Simulation summary

## Rb2AsOF5 (I4mm)
r2SCAN results
lattice constant a: 5.904 Å
lattice constant c: 8.992 Å

## YTiSi2O7 (C2), H substituting for O (site 2 of 4), 7.14% H
r2SCAN results
net spin moment of the cell: 3 μB
largest spin moment on one atom: 1.236 μB